{"formula": "B2 U1", "sg": "P6/mmm, hexagonal", "case": "neutral O interstitial, U-rich limit, 36-atom supercell", "xc": "HSE06 hybrid DFT", "remark": "doubtful: it includes the strain energy of another functional's geometry", "defect formation enthalpy ΔH_f [eV]": 0.1}
{"formula": "Mg1 O8 Ti4", "sg": "I-4m2, tetragonal", "case": "neutral O monovacancy (3-fold site), cell size N_atoms = 26", "xc": "r2SCAN meta-GGA", "average outward displacement of the defect's nearest neighbors [Å]": 0.009, "maximum host-atom displacement [Å]": 0.056}
{"formula": "Fe1 Sc1 Si1", "sg": "P4/nmm, tetragonal", "xc": "HSEsol", "density of states within about 0.4 eV of the Fermi energy [states/eV per atom]": 0.457}
{"formula": "La8Sb2Te4SeS", "sg": "C2/m", "xc": "DFT-LDA", "remark": "doubtful: it includes the strain energy of another functional's geometry", "E_form [eV per atom]": -1.6}